crystal  symmetry  system  method  surface energy [J/m2]
YPtSb (yttrium platinum antimonide)  F4̄3m, No. 216  (1 1 0) slab, terminated by YPtSb over YPtSb  r2SCAN  1.24
AlB2-type vanadium diboride(101̄1) surface  P6/mmm, No. 191  terminated by B over V  r2SCAN  2.15
InSr₃P₃(1 0 1) surface  Pnma, No. 62  terminated by Sr (out of SrP) over P (out of SrP) and Sr  r2SCAN+rVV10  0.78
FeCr₂S₄ (iron thiochromite)  C2/m, No. 12  (1 0 0) slab, terminated by Cr over 2 S  r2SCAN  0.73
MnP-type tungsten monophosphide(1 0 0) surface  Pnma, No. 62  terminated by P over W  r2SCAN  2.40
KErW₂O₈ (potassium erbium double tungstate)  C2/c, No. 15  (0 0 1) slab, terminated by O over O, O and O  r2SCAN  0.77
Ti2Pd3  Cmcm  (100) surface, ending in Pd over Ti  r2SCAN  1.97
La₂NCl₃(1 1 0) surface  Ibam, No. 72  terminated by a half-occupied layer of Cl over Cl  r2SCAN  0.38
Sr(NO3)2  Pa-3  (100) surface, ending in 2 O over N, O, Sr, O, N and O  r2SCAN  0.28
Al₃FeSi₂(0 1 0) surface  Pbcn, No. 60  terminated by Si over Al  r2SCAN  1.50
CrAlLa₃S₇(1 0 1̄) surface  P2₁, No. 4  terminated by 0.5 S (out of LaS) over a half-occupied layer of Cr, S, S, LaS₀.₅ (out of LaS) and LaS  r2SCAN  0.76
Ba5Cr5O14  P-3m1  (10-10) surface, ending in O (out of Ba2CrO2) over Ba2CrO (out of Ba2CrO2) and O  r2SCAN  0.88
Fe₅Si₂B(1 1 0) surface  I4/mcm, No. 140  terminated by a half-occupied layer of Fe₂Si₂ over 2 Fe  r2SCAN  2.39
AgAuF5  P-1  (011) surface, ending in F over F and AgAuF  r2SCAN  0.21
InZn₂CuSe₄(1 0 1) surface  I4̄2m, No. 121  terminated by a half-occupied layer of Cu over Se  r2SCAN  0.49
KPr(SO4)2  P-1  (011) surface, ending in K over O  r2SCAN  0.32
WCaBa₂N₄(0 0 1) surface  Fddd, No. 70  terminated by Ba over Ca  r2SCAN  0.91
InZrPt₂(1 1 1) surface  Fm3̄m, No. 225  terminated by a half-occupied layer of In over Pt  r2SCAN  1.30
Mn3(AsO4)2  P21/c  (10-4) surface, ending in half a plane of O over half a plane of O and O  r2SCAN+U  0.54
Sc₅O₇(1 0 1) surface  C2/m, No. 12  terminated by O over O and O  r2SCAN  1.28
demartinite (potassium silicofluoride)  -  (213̄0) slab, terminated by F over F, a half-occupied layer of F, a half-occupied layer of K, a half-occupied layer of F, F, KSi and F  r2SCAN  0.33
A15 SnMo₃(1 1 1) surface  -  terminated by a half-occupied layer of Mo over Sn  r2SCAN  2.49
BiCuBa(101̄2) surface  P6₃/mmc, No. 194  terminated by CuBi over 2 Ba  r2SCAN+rVV10  0.72
Y6PdZn5  Immm  (100) surface, ending in Y6PdZn5 over Y6PdZn5  r2SCAN  1.16